{"compound": "c-BN", "system": "La-for-B substitution (LaB), defects of charge +2 at 1 × 10²⁰ cm⁻³, no scattering by free electrons or holes", "method": "PBEsol (partly with r2SCAN force constants) + T-matrix and Boltzmann transport", "remark": "the same calculation in r2SCAN missed its lab check on dopants that give free carriers; the defect's scattering is probably a little low; from a small supercell, whose images affect the defect strongly", "avg. phonon-defect scattering rate (ΔIFC only, f = 3 THz) [ns⁻¹]": 0.31, "avg. phonon-defect scattering rate (ΔIFC only, f = 4 THz) [ns⁻¹]": 1.0, "avg. phonon-defect scattering rate (ΔIFC only, f = 6 THz) [ns⁻¹]": 6.3, "avg. phonon-defect scattering rate (ΔIFC only, f = 8 THz) [ns⁻¹]": 27, "avg. phonon-defect scattering rate (ΔIFC only, f = 12 THz) [ns⁻¹]": 210, "avg. phonon-defect scattering rate (ΔIFC only, f = 16 THz) [ns⁻¹]": 160}
{"compound": "bare anatase TiO2(101)", "system": "O atom (bonded to C, and to Ti of the surface; accepting an H bond from O) of intact adsorbed acetylacetone (enol), coverage 0.86 per nm²", "method": "r2SCAN ΔSCF on r2SCAN+rVV10 geometries", "remark": "not checked against measurements", "O 1s binding energy minus that of O bonded to C in gaseous acetylacetone [eV]": 0.49, "initial-state part of the O 1s shift (relative to O bonded to C in gaseous Hacac) [eV]": 1.87, "final-state part of the O 1s core-level shift relative to O bonded to C in gas-phase Hacac [eV]": -1.38}
{"compound": "Nb4N3", "space_group": "I4/mmm", "system": "Cr on Nb's site, the lowest of the inequivalent sites", "method": "optB86b-vdW on r2SCAN geometries", "remark": "not checked against measurements", "heat of solution of chromium (references: bulk Cr and bulk Nb) [eV]": 1.51}
{"compound": "monoclinic HfO2", "space_group": "P21/c", "system": "S-Mg pair (SO–MgHf), charge +1, spin 1/2, on the O site with 3 Hf at a mean 2.08 Å, about C1 symmetry, nucleus: O with 3 Hf at 2.06 to 2.16 Å, 2.57 Å from the atom with the most spin", "method": "PBEsol on HSE06 geometries", "remark": "this charge is never the stable one", "¹⁷O Fermi contact term [MHz]": -20.8, "¹⁷O anisotropic hfi parameter (A∥ − a)/2 [MHz]": -15.0, "CQ(¹⁷O) [MHz]": 1.17, "spin-up minus spin-down electron count in the atom's Voronoi cell [electrons]": 0.098}
{"compound": "rutile SnO2", "space_group": "P42/mnm", "system": "Ir on Sn's site, net spin 2 μB at charge +1 and 1 μB at charge 0", "method": "HISS", "remark": "such values missed their lab check", "vertical PL energy, conduction band electron captured by the defect at q = +1 [eV]": 1.19, "vertical defect-to-conduction-band transition energy, initial charge 0 [eV]": 2.72, "vertical emission energy for radiative hole capture at charge state 0 [eV]": 1.33, "vertical optical ionization energy, hole to the valence band, initial charge state +1 [eV]": 2.86}
{"compound": "reaction Cu(hfac)2(g) + Al(CH3)3(g) → CuAl(s) + 7/4 Hhfac(g) + 3/4 CH3CCH(g) + 3/2 CH3F(g) + 1/2 CO(g)", "system": "Hhfac: hexafluoroacetylacetone (enol), hfac: hexafluoroacetylacetonate", "method": "ωB97M(2) with measured sublimation enthalpies and rev-vdW-DF2's formation energy of the solid", "remark": "the same calculation in ωB97M-V missed its lab check", "ΔH_rxn(298 K) [eV]": 0.84}
{"compound": "gaseous RuF2(CO)4", "system": "name: tetracarbonyldifluororuthenium", "method": "binary-encounter-Bethe (BEB) theory on G0W0 levels//ωB97X-D3(BJ)", "remark": "not checked against measurements", "peak electron-impact total ionization cross section (TICS) [Å²]": 19.3, "electron kinetic energy at the ionisation cross-section peak (E_peak) [eV]": 98}
{"compound": "cleavage of SiH4* into SiH3* and H* on CsCl-structured RuSi(110) with Ru/Si termination and 8.2 preadsorbed Cl per nm²", "system": "surface cell area 0.97 nm²", "method": "harmonic transition-state theory on rev-vdW-DF2", "remark": "this method missed its lab check on clean surfaces' barriers; the surface itself rearranges; the layer rearranges into a lower form than its reference; the layer has a lower arrangement that the search missed; the layer rearranges into a higher form than its reference, and a lower one may exist; the search may have missed a lower arrangement of the layer", "base-10 logarithm of the per-site reverse rate constant in s⁻¹ at 300 °C and unit coverages": 10.7}
{"compound": "α-quartz GeO2", "space_group": "P3121", "system": "F on O's site next to F on O's site, charge -1, spin 1/2, about C1 symmetry, nucleus: O with 2 Ge at 1.72 to 1.82 Å, 1.82 Å from the atom with the most spin, the lower in isotropic coupling's size of 2 such", "method": "PBEsol on HSE06 geometries", "remark": "this charge is never the stable one", "¹⁷O Fermi contact term [MHz]": -82.2, "¹⁷O anisotropic hfi parameter (A∥ − a)/2 [MHz]": -7.80, "CQ(¹⁷O) [MHz]": -7.01, "spin-up minus spin-down electron count in the atom's Voronoi cell [electrons]": 0.058}
{"compound": "amorphous multicomponent oxide with In, Ga and Zn cations in a mole ratio of 2:1:3", "system": "O atom (neighbours In at 2.07 Å (which has 5 O), In at 2.16 Å (5 O), In at 2.21 Å (6 O), Zn at 2.37 Å (6 O)), no defects, quench #2, broadening = 1 eV, energy calibrated to expt. ZnO peak", "method": "r2SCAN with half a core hole", "remark": "such values missed their lab check; a learned potential made the glass", "O K-edge absorption onset at a cross section of 0.25 Mb [eV]": 530.99, "center of gravity of the O K-edge absorption from 528 to 548 eV [eV]": 538.15, "O K-edge XAS peak position (1st of 3 peaks) [eV]": 533.6, "energy of the 2nd of 3 peaks in the O K-edge XANES [eV]": 536.7, "O K-edge absorption peak energy (3rd of 3 peaks) [eV]": 539.2}
{"compound": "substitutional Co on the Ni site of the Σ9(221)[1-10] symmetric tilt grain boundary in CsCl-type NiAl", "system": "solute concentration per unit boundary area: 4.06 nm⁻²", "method": "r2SCAN + Landauer transport", "remark": "this method missed its lab check on pure metals' clean boundaries; a lower structure may exist; the solute hardly binds there; the solute's site lies off the boundary plane; what a magnetic solute adds depends strongly on the functional; the functionals differ on the solute's moment; may not be converged", "RA of the spin-up channel alone [fΩ m²]": 2.18, "spin-resolved specific resistance (spin down) [fΩ m²]": 2.49}
{"compound": "excess oxygen atom in a-Mo36Si18N46", "system": "in one cell, at the most stable site, with nearby atoms Si 1.62, Si 1.64, N 2.56 Å away", "method": "DFT (r2SCAN)", "remark": "a most stable site has a host atom moved to another place, and a lower one may have been missed; a learned potential made the glass", "wavenumber of the lowest of three localised oxygen modes in a rigid host [cm⁻¹]": 255, "rigid-host ν_vib(O) for the middle of the three modes [cm⁻¹]": 493, "ν_max of the three O modes (host fixed) [cm⁻¹]": 926}
{"compound": "alpha-Al2O3", "space_group": "R-3c", "system": "vacancy-C pair (VO–CAl), overall spin moment 0 μB when the defect charge is +3, 1 μB when it is +2, metastable arrangement when it is +3", "method": "DFT (r2SCAN)", "remark": "one charge is never the lowest (negative U); such values missed their lab check", "Franck–Condon energy EFC in final charge state +3, from the ground-state geometry of initial charge state +2 [eV]": 2.14, "dimensionless Huang–Rhys coupling constant S for the defect relaxing in charge state +3 from its charge +2 geometry": 28, "ħω_eff, charge state q = +3, along the +3/+2 configuration coordinate [meV]": 70, "Franck–Condon energy EFC in final charge state +2, from the ground-state geometry of initial charge state +3 [eV]": 2.17, "dimensionless Huang–Rhys coupling constant S for the defect relaxing in charge state +2 from its charge +3 geometry": 27, "ħω_eff, charge state q = +2, along the +3/+2 configuration coordinate [meV]": 77}
{"compound": "α-quartz SiO2", "space_group": "P3221", "system": "S-S pair (SO–SO), charge +1, spin 1/2, about C2 symmetry, nucleus: O with 2 Si at 1.60 to 1.62 Å, 2.89 Å from the atom with the most spin, mean of 2 alike", "method": "r2SCAN on HSE06 geometries", "CQ(¹⁷O) [MHz]": -4.89, "spin-up minus spin-down electron count in the atom's Voronoi cell [electrons]": 0.025}
{"compound": "MoN", "space_group": "Pnma", "system": "B bound to the N vacancy, B coordinated by 6 Mo", "method": "DFT (r2SCAN)", "remark": "not checked against measurements", "interstitial B–vacancy binding energy without zero-point correction (positive = attractive) [eV]": 4.31, "binding energy Eb between the vacancy and the B interstitial (zero-point vibrations included, positive if binding is favourable) [eV]": 4.32}
{"compound": "amorphous In-Zn-O with In:Zn = 2:1", "system": "O atom (bonded to 4 In; 3.05 Å from the defect) at an O vacancy holding two H (charge 0; as two H on metals; the missing O was bonded to 3 In and 1 Zn; nearest metals In at 2.0 Å, In at 2.1 Å, In at 2.4 Å, Zn at 2.7 Å and In at 3.3 Å)", "method": "HSE06 on r2SCAN geometries", "remark": "such values missed their lab check; a learned potential made the glass", "¹⁷O NMR quadrupolar coupling parameter C_Q [MHz]": 2.78}